Computed values

barium digermanide (BaGe₂) (P-3m1, #164) by LDA (VWN)+SOC → density of states within about 0.2 eV of the Fermi level 0.142 states/eV per atom
C4 Nb2 Zr3 (C2/m, #12) by r2SCAN meta-GGA → density of states within about 0.2 eV of the Fermi level 0.287 states/eV per atom
Fe1 Ni4 Pd4 (C2/m, #12) by HSE06 hybrid DFT → density of states within about 0.2 eV of the Fermi level 0.330 states/eV per atom, spin polarisation near the Fermi level -51.75 %, largest spin moment on one atom 3.678 μB
MnIr2Zn (Fm-3m) by MS-PBEl (remark: not the ground state) → density of states within about 0.2 eV of the Fermi level 0.648 states/eV per atom, mean Fermi velocity 2.998 10⁵ m/s, spin polarisation near the Fermi level 87.64 %, largest spin moment on one atom 3.064 μB
hexagonal tantalum disilicide by DFT-LDA → density of states within about 0.2 eV of the Fermi level 0.357 states/eV per atom
B11 TiAu, uniaxial [001] strain of -0.8% by DFT-LDA → density of states within about 0.2 eV of the Fermi level 0.504 states/eV per atom, mean Fermi velocity 4.048 10⁵ m/s, energy relative to the unstrained cell 0.519 meV/atom, uniaxial stress, positive in tension -1.081 GPa
S2 Se4 Ti1 W2 (P3m1, #156), uniaxial [11-20] strain of -3.6% by mTASK → density of states within about 0.2 eV of the Fermi level 0.166 states/eV per atom
C4 Cr2 Ta1 Zr1 (R-3m, #166) by AM05 → density of states within about 0.2 eV of the Fermi level 0.732 states/eV per atom, spin polarisation near the Fermi level 43.32 %, largest spin moment on one atom 1.371 μB
S2 Se4 Ti2 V1 (P3m1, #156) by r2SCAN+D3(BJ) → density of states within about 0.2 eV of the Fermi level 0.129 states/eV per atom, spin polarisation near the Fermi level 49.30 %, largest spin moment on one atom 1.197 μB
Ce2GaAl4Si (Amm2) by HSE06 hybrid DFT → density of states within about 0.2 eV of the Fermi level 0.686 states/eV per atom
Al5 Ti1 W2 (P4/mmm, #123), uniaxially strained by +1% along [110], zero transverse strain by GGA-PBEsol → density of states within about 0.2 eV of the Fermi level 0.630 states/eV per atom, energy relative to the unstrained cell 1.427 meV/atom, uniaxial stress, positive in tension 3.036 GPa
Ti2WSe6 (C2/m) by DFT-LDA → density of states within about 0.2 eV of the Fermi level 0.599 states/eV per atom
Te2 Zr3 (I4/mmm, #139), (001) biaxial strain, ε = +1.5% by MS-PBEl → density of states within about 0.2 eV of the Fermi level 0.498 states/eV per atom
Co4 Mn1 Pd1 (P2/m, #10) by r2SCAN meta-GGA → density of states within about 0.2 eV of the Fermi level 0.644 states/eV per atom, spin polarisation near the Fermi level -56.00 %, largest spin moment on one atom 3.741 μB
AgCu8 (R-3) by MVS → density of states within about 0.2 eV of the Fermi level 0.284 states/eV per atom
Si6 V1 W2 (Immm, #71), under 12 GPa by DFT-LDA → density of states within about 0.2 eV of the Fermi level 0.290 states/eV per atom
Ge3Pb4C3 (R3m) by MS2 → density of states within about 0.2 eV of the Fermi level 0.352 states/eV per atom
Ge3 Pb1 (P-4m2, #115), (110) biaxial strain, ε = +1% by GGA-PBEsol → density of states within about 0.2 eV of the Fermi level 0.127 states/eV per atom, energy relative to the unstrained cell 1.270 meV/atom, mean in-plane stress, positive in tension 0.757 GPa
Al4 Co1 Cu1 W2 (R-3m, #166), same cell size and shape as Ti₂CoCuAl₄ by GGA-PBEsol → density of states within about 0.2 eV of the Fermi level 0.810 states/eV per atom
Mg1 Nb1 Rh2 (Fm-3m, #225), same cell size and shape as MgNbFe₂ by PBEsol+SOC → density of states within about 0.2 eV of the Fermi level 0.814 states/eV per atom
Re1 S3 Se3 Ti2 (Cm, #8), same cell size and shape as Hf₂ReS₃Se₃ by HSE06 hybrid DFT → density of states within about 0.2 eV of the Fermi level 0.110 states/eV per atom
NbPt2SSe5 (P3m1), at 1 GPa by r2SCAN+D3(BJ) → density of states within about 0.2 eV of the Fermi level 0.286 states/eV per atom
Cl6 Cs1 Tc1 (R-3m, #166) by DFT-LDA → density of states within about 0.2 eV of the Fermi level 1.228 states/eV per atom
Br1 H1 N2 Pb4 (R-3m, #166) by r2SCAN meta-GGA → density of states within about 0.2 eV of the Fermi level 0.130 states/eV per atom
Ag4 Ca1 Mg2 Sr1 (Pmm2, #25) by r2SCAN meta-GGA → density of states within about 0.2 eV of the Fermi level 0.446 states/eV per atom
Zr2Sn (P4/nmm) by TM → density of states within about 0.2 eV of the Fermi level 0.755 states/eV per atom
Ag5 Mn2 Sb1 (I4mm, #107) by HSE06 hybrid DFT → density of states within about 0.2 eV of the Fermi level 0.322 states/eV per atom, largest spin moment on one atom 4.607 μB
ordered TiP₀.₅Sb₀.₅ (P6₃/mmc, #194) by r2SCAN meta-GGA → density of states within about 0.2 eV of the Fermi level 0.355 states/eV per atom
Pt3 Ta4 Ti1 (Cmmm, #65) by GAM → density of states within about 0.2 eV of the Fermi level 0.797 states/eV per atom
Al1 C2 Nb4 (R-3m, #166) by r2SCAN meta-GGA → density of states within about 0.2 eV of the Fermi level 0.476 states/eV per atom
Mn2B3 (Cmcm), spins alternating (001) planes by HSE12s → density of states within about 0.2 eV of the Fermi level 0.225 states/eV per atom, largest spin moment on one atom 3.595 μB
Nb1 Sn1 (P2₁3, #198) by GGA-PBEsol → density of states within about 0.2 eV of the Fermi level 0.500 states/eV per atom, energy relative to the I4/mmm structure -93.80 meV/atom